DFT results

r2SCAN predicts that a neutral vacancy on the W sublattice in NW (P3m1) (36-atom supercell) has a density of states N(E) averaged over approximately EF ± 0.4 eV of 0.538 states/eV per atom.
SCAN predicts that HfO4W (Pc) has a density of states N(E) averaged over approximately EF ± 0.4 eV of 0.325 states/eV per atom.